Zn3CdSe2STe (space group Pmm2); PET-MAD-S 1.6 (machine-learned potential); bulk modulus 56 GPa